DFT results

According to r2SCAN+rVV10, Mg2 Se1 Te1 (I-42d) (evaluated at temperature T = 300 K) has a lattice thermal conductivity within one 100 nm grain (a) of 4.8 W/(m K), a lattice thermal conductivity within one 100 nm grain (b) of 4.8 W/(m K) and a lattice thermal conductivity within one 100 nm grain (c) of 4.5 W/(m K).

At the r²SCAN level, B2 Ca1 O8 Si2 (P-1) (evaluated at temperature T = 300 K) shows a lattice thermal conductivity within one 100 nm grain (a) of 3.8 W/(m K), a lattice thermal conductivity within one 100 nm grain (b) of 3.5 W/(m K) and a lattice thermal conductivity within one 100 nm grain (c) of 3.3 W/(m K).

According to r2SCAN+U, HfVSi2O7 (C2) (at 600 K) has a lattice thermal conductivity within one 100 nm grain (a) of 2.7 W/(m K), a lattice thermal conductivity within one 100 nm grain (b) of 2.5 W/(m K) and a lattice thermal conductivity within one 100 nm grain (c) of 2.8 W/(m K).

At the r2SCAN+U level, Co2 O6 Sb1 Zn1 (P1) (evaluated at temperature T = 300 K) shows a lattice thermal conductivity within one 100 nm grain (a) of 4.4 W/(m K), a lattice thermal conductivity within one 100 nm grain (b) of 4.6 W/(m K) and a lattice thermal conductivity within one 100 nm grain (c) of 3.8 W/(m K).

At the r2SCAN+rVV10 level, Cr1 S6 V2 (P2/c) (evaluated at temperature T = 600 K) shows a lattice thermal conductivity within one 100 nm grain (a) of 1.3 W/(m K), a lattice thermal conductivity within one 100 nm grain (b) of 2.9 W/(m K) and a lattice thermal conductivity within one 100 nm grain (c) of 1.4 W/(m K).

At the r2SCAN+rVV10 level, Ba2Ca2SbAsO (I4mm) (at 300 K) shows a lattice thermal conductivity within one 100 nm grain (a) of 2.6 W/(m K), a lattice thermal conductivity within one 100 nm grain (b) of 2.6 W/(m K) and a lattice thermal conductivity within one 100 nm grain (c) of 0.79 W/(m K).

At the r²SCAN level, DyAsO4 (I41/amd) (at 300 K) shows a lattice thermal conductivity within one 100 nm grain (a) of 6.3 W/(m K), a lattice thermal conductivity within one 100 nm grain (b) of 6.3 W/(m K) and a lattice thermal conductivity within one 100 nm grain (c) of 7.8 W/(m K).

At the r²SCAN level, F1 O4 Sb3 (P21/c) (evaluated at temperature T = 300 K) shows a lattice thermal conductivity within one 100 nm grain (a) of 1.2 W/(m K), a lattice thermal conductivity within one 100 nm grain (b) of 1.1 W/(m K) and a lattice thermal conductivity within one 100 nm grain (c) of 1.1 W/(m K).

According to r²SCAN, perovskite CaZrS3 (evaluated at temperature T = 600 K) has a lattice thermal conductivity within one 100 nm grain (a) of 1.2 W/(m K), a lattice thermal conductivity within one 100 nm grain (b) of 1.1 W/(m K) and a lattice thermal conductivity within one 100 nm grain (c) of 1.0 W/(m K).

At the r²SCAN level, Y3O3Se (R-3) (at 600 K) shows a lattice thermal conductivity within one 100 nm grain (a) of 3.7 W/(m K), a lattice thermal conductivity within one 100 nm grain (b) of 3.7 W/(m K) and a lattice thermal conductivity within one 100 nm grain (c) of 2.8 W/(m K).

According to r2SCAN+rVV10, MnMoSe4 (P-6m2) (at 600 K) has a lattice thermal conductivity within one 100 nm grain (a) of 11 W/(m K), a lattice thermal conductivity within one 100 nm grain (b) of 11 W/(m K) and a lattice thermal conductivity within one 100 nm grain (c) of 0.53 W/(m K).

According to r²SCAN, GaAlO3 (Pna21) (at 600 K) has a lattice thermal conductivity within one 100 nm grain (a) of 2.8 W/(m K), a lattice thermal conductivity within one 100 nm grain (b) of 2.2 W/(m K) and a lattice thermal conductivity within one 100 nm grain (c) of 2.4 W/(m K).

At the r2SCAN+rVV10 level, Ge1 Mn1 Sr1 (P4/nmm) (evaluated at temperature T = 600 K) shows a lattice thermal conductivity within one 100 nm grain (a) of 3.0 W/(m K), a lattice thermal conductivity within one 100 nm grain (b) of 3.0 W/(m K) and a lattice thermal conductivity within one 100 nm grain (c) of 1.6 W/(m K).

According to r2SCAN+rVV10, Se2S (C2) (at 300 K) has a lattice thermal conductivity within one 100 nm grain (a) of 0.78 W/(m K), a lattice thermal conductivity within one 100 nm grain (b) of 0.60 W/(m K) and a lattice thermal conductivity within one 100 nm grain (c) of 3.1 W/(m K).

At the r²SCAN level, Tb2OSeF2 (P63/m) (at 300 K) shows a lattice thermal conductivity within one 100 nm grain (a) of 1.4 W/(m K), a lattice thermal conductivity within one 100 nm grain (b) of 1.4 W/(m K) and a lattice thermal conductivity within one 100 nm grain (c) of 4.8 W/(m K).

At the r²SCAN level, Al1 H6 Na3 (P21/c) (evaluated at temperature T = 300 K) shows a lattice thermal conductivity within one 100 nm grain (a) of 1.8 W/(m K), a lattice thermal conductivity within one 100 nm grain (b) of 1.9 W/(m K) and a lattice thermal conductivity within one 100 nm grain (c) of 2.0 W/(m K).